DFT results

With HSE, we obtain for the (100) surface of CaMgSi2P4 (space group I-4) (12.6 Å film) a calculated lowest direct bandgap of 1.584 eV.
Calculations on Bi5Se8 (bismuth selenide) (space group No. 216) with PET-OMat-S (machine-learned potential) yield a longitudinal sound speed in the polycrystalline material of 2.292 km s⁻¹, a transverse elastic wave velocity in the polycrystal of 0.896 km s⁻¹ and a Debye temperature derived from elastic moduli of 92.54 K.
With HSE, we obtain for a (11-20) slab of TiNb2N3 (titanium niobium nitride) (space group No. 187) (4.4 Å slab) (remark: doubtful: it includes the strain energy of another functional's geometry) a surface energy of 3.03 J/m².
Calculations on the La-Pt-Ag compound La3Pt7Ag2 (space group No. 12) with rev-vdW-DF2 yield a D(E) averaged from about 0.4 eV below to about 0.4 eV above EF of 0.562 states/eV per atom.
With r²SCAN, we obtain for As substituting for Te in a sheet of Ga2S2Te (1/12 substitution) a substitution energy E_sub of 0.49 eV.
Calculations on Zr2S (space group P-3m1) with GGA-PBEsol yield a calculated energy gap of 0.00 eV.
With DFT-LDA, we obtain for the (001) surface of Y2Se3 (space group Fddd) (6.0 Å film) a calculated energy gap of 1.62 eV.
With r²SCAN, we obtain for Ni substituting for Ir (next to 10 Ir and 2 Mo) in MoIr7 (space group Fm-3m) (1 in 28) a D(E) averaged from about 0.4 eV below to about 0.4 eV above EF of 0.790 states/eV per atom.
With r2SCAN+SOC, we obtain for the neutral Nb self-interstitial in AlNbCN (space group No. 156) (36-atom supercell, referenced to the pure elements) (remark: doubtful: it includes the strain energy of another functional's geometry) a defect formation enthalpy ΔHf of 2.38 eV.
With OFR2, we obtain for Bi substituting for Mo in A15 Mo3Al (space group No. 223) (16.7% Bi doping) a D(E) averaged from about 0.4 eV below to about 0.4 eV above EF of 0.780 states/eV per atom.
Calculations on a substitutional Nb dopant in BC8 Si (1/64 substitution) with rMS-RPBEl yield a calculated energy of the lowest unoccupied state relative to the highest occupied state of 0.000 eV.
With r²SCAN, we obtain for Mn substituting for Fe in Fe-Ir compound FeIr7 (space group No. 139) (1/4 substitution) a D(E) averaged from about 0.4 eV below to about 0.4 eV above EF of 0.815 states/eV per atom, a near-EF spin polarization of -4.22 % and a largest on-site spin moment of 3.576 μ_B.
With HSE, we obtain for NaLiMnBr4 (sodium lithium manganese bromide) (space group No. 82) a calculated energy gap of 4.87 eV.
Calculations on the Rh-In compound RhIn4 (space group No. 123) with r²SCAN yield a D(E) averaged from about 0.2 eV below to about 0.2 eV above EF of 0.499 states/eV per atom.
With BEEF-vdW, we obtain for a (11-20) slab of Co-Ni compound CoNi (space group No. 187) (3.7 Å slab) a surface energy of 2.41 J/m².
With DD-RSH-CAM, we obtain for Zn substituting for Ga in BaGaBO3F2 (space group No. 176) (1/6 substitution) a calculated width of the largest electronic gap close to EF of 7.142 eV, a calculated energy of the lowest unoccupied state relative to the highest occupied state of 0.000 eV, a total magnetization of the cell of 1 μ_B and a largest on-site spin moment of 0.260 μ_B.
With r2SCANh, we obtain for Sr2In4O7N (space group No. 1) (closely spaced impurity pair) a calculated energy of the lowest unoccupied state relative to the highest occupied state of 1.328 eV, a total magnetization of the cell of 2 μ_B and a largest on-site spin moment of 0.802 μ_B.
With vdW-DF-cx, we obtain for a (0001) slab of Ta-W-Mo compound TaW2Mo2 (space group No. 166) (13.7 Å slab) (remark: doubtful: it includes the strain energy of another functional's geometry) a surface energy of 3.66 J/m².
With GGA-PBEsol, we obtain for the Sr-Zn compound Sr5Zn6 (space group No. 12) a D(E) averaged from about 0.4 eV below to about 0.4 eV above EF of 0.822 states/eV per atom.
Calculations on Ge substituting for Bi in Sc2SbBi (space group No. 57) (1/8 substitution) with r²SCAN yield a lattice parameter a of 8.355 Å, a lattice constant b of 7.227 Å, a length of lattice vector c of 7.005 Å, an average bond length at the dopant site (6 nearest neighbors) of 2.847 Å and a lattice volume change on a per-atom basis of -1.374 %.
With MACE-MPA-0 (machine-learned potential), we obtain for Ga4GeSb2Te(100) (space group No. 121) (6.0 Å slab) a surface energy of 0.46 J/m².
Calculations on Ce substituting for Ti in anti-rutile Ti2N (6.25% Ce doping) with HSE12s yield a D(E) averaged from about 0.4 eV below to about 0.4 eV above EF of 0.411 states/eV per atom.
Calculations on a (100) slab of FrGaP (francium gallium phosphide) (space group No. 71) (3.9 Å slab) with r²SCAN yield a calculated lowest direct bandgap of 1.793 eV.
Calculations on a neutral Ti-on-vanadium antisite in Ti-V-Mn compound TiV2Mn (space group No. 71) (36-atom host supercell) with r2SCAN+rVV10 yield a D(E) averaged from about 0.4 eV below to about 0.4 eV above EF of 0.975 states/eV per atom.
With PET-MAD-S 1.6 (machine-learned potential), we obtain for Ca2PoTe (space group No. 123) a cell volume per atom of 33.6 Å³ per atom.
Calculations on a substitutional Te dopant (site 3 of 4) in I (space group No. 5) (1/24 substitution) with r2SCAN+D3(BJ) yield a total magnetization of the cell of 1 μ_B and a largest on-site spin moment of 0.454 μ_B.
With r²SCAN, we obtain for Ca2Ru3O8 (calcium ruthenium oxide) (space group No. 1) a largest on-site spin moment of 1.303 μ_B.
Calculations on Co substituting for Si (site 4 of 5) in SiC (space group P3m1) (1 in 20) with GGA-PBEsol (remark: doubtful) yield a substitution energy E_sub of 3.78 eV.
With r²SCAN, we obtain for the (100) surface of Nb8Ni (space group I4/mmm) (14.3 Å film) a D(E) averaged from about 0.2 eV below to about 0.2 eV above EF of 1.071 states/eV per atom.
Calculations on Hf4InTe8 (hafnium indium telluride) (space group No. 166) with DFT-LDA yield a D(E) averaged from about 0.4 eV below to about 0.4 eV above EF of 0.373 states/eV per atom.
Calculations on a (110) slab of YMn4Si2 (yttrium manganese silicide) (space group No. 65) (14.7 Å slab) with r2SCAN+rVV10 yield a D(E) averaged from about 0.2 eV below to about 0.2 eV above EF of 0.771 states/eV per atom.
With MS2, we obtain for the Ba-Al compound BaAl4 (space group No. 139) a D(E) averaged from about 0.4 eV below to about 0.4 eV above EF of 0.258 states/eV per atom.